Computed values

formula, theory, remark, result
BaZrO₃(100) deposited on BeO(101̄0), r²SCAN+rVV10 with HSE06 band edges, -, valence-band edge of BaZrO₃ above that of BeO 1.26 eV; conduction-band edge of BaZrO₃ above that of BeO -3.66 eV
AlAs(110) deposited on rhombohedral MoS₂(0001), r²SCAN+rVV10 with HSE06 band edges, -, valence-band edge of AlAs above that of MoS₂ -0.0507 eV; conduction-band edge of AlAs above that of MoS₂ 0.518 eV
CuInS₂(110) deposited on LaTaO₄(100), r²SCAN+rVV10 with HSE06 band edges, -, valence-band edge of CuInS₂ above that of LaTaO₄ 2.88 eV; conduction-band edge of CuInS₂ above that of LaTaO₄ -0.930 eV
RbI(100) deposited on Li₃P(0001), r²SCAN+rVV10 with HSE06 band edges, -, valence-band edge of RbI above that of Li₃P -2.77 eV; conduction-band edge of RbI above that of Li₃P 0.552 eV
R-3m RbHoSe2(10-14) on Pn-3m Cu2O(110), r²SCAN+rVV10 with HSE06 band edges, 4f levels left out, valence-band edge of RbHoSe₂ above that of Cu₂O -0.358 eV; conduction-band edge of RbHoSe₂ above that of Cu₂O 0.254 eV
"SrMg₂Bi₂(0001) deposited on CaBr₂(100), coincidence cell 2", r²SCAN+rVV10 with HSE06 band edges, -, valence-band edge of SrMg₂Bi₂ above that of CaBr₂ 3.48 eV; conduction-band edge of SrMg₂Bi₂ above that of CaBr₂ -1.84 eV
"P2/c ScNbO4(110) on P21/c Mg3P2O8(011), fit 2", r²SCAN+rVV10 with HSE06 band edges, -, valence-band edge of ScNbO₄ above that of Mg₃P₂O₈ -0.275 eV; conduction-band edge of ScNbO₄ above that of Mg₃P₂O₈ -2.38 eV
InF₃(011̄2) deposited on CaZn₂P₂(101̄1), r²SCAN+rVV10 with HSE06 band edges, -, valence-band edge of InF₃ above that of CaZn₂P₂ -5.58 eV; conduction-band edge of InF₃ above that of CaZn₂P₂ -0.643 eV
InP(110) deposited on CuGaS₂(110), r²SCAN+rVV10 with HSE06 band edges, -, valence-band edge of InP above that of CuGaS₂ 0.141 eV; conduction-band edge of InP above that of CuGaS₂ -0.660 eV
Si(111) deposited on YPO₄(100), r²SCAN+rVV10 with HSE06 band edges, -, valence-band edge of Si above that of YPO₄ 4.30 eV; conduction-band edge of Si above that of YPO₄ -2.46 eV
P2/c ScNbO4(110) on Pm-3m BaSnO3(110), r²SCAN+rVV10 with HSE06 band edges, -, valence-band edge of ScNbO₄ above that of BaSnO₃ -0.350 eV; conduction-band edge of ScNbO₄ above that of BaSnO₃ 2.20 eV
AgTcO₄(001) deposited on TaON(100), r²SCAN+rVV10 with HSE06 band edges, -, valence-band edge of AgTcO₄ above that of TaON -1.18 eV; conduction-band edge of AgTcO₄ above that of TaON -1.74 eV
Ba₂PbO₄(001) deposited on BaZrO₃(100), r²SCAN+rVV10 with HSE06 band edges, -, valence-band edge of Ba₂PbO₄ above that of BaZrO₃ 0.153 eV; conduction-band edge of Ba₂PbO₄ above that of BaZrO₃ -2.12 eV
hexagonal ZnS(101̄0) [4H polytype] deposited on BaSe₃(100), r²SCAN+rVV10 with HSE06 band edges, -, valence-band edge of ZnS above that of BaSe₃ -0.754 eV; conduction-band edge of ZnS above that of BaSe₃ 0.830 eV
MgB₉N(0001) deposited on WSe₂(0001), r²SCAN+rVV10 with HSE06 band edges, -, valence-band edge of MgB₉N above that of WSe₂ -0.404 eV; conduction-band edge of MgB₉N above that of WSe₂ 0.534 eV
Bi₂Te₃(0001) deposited on TlBr(110), r²SCAN+rVV10 with HSE06 band edges, -, valence-band edge of Bi₂Te₃ above that of TlBr 0.204 eV; conduction-band edge of Bi₂Te₃ above that of TlBr -1.38 eV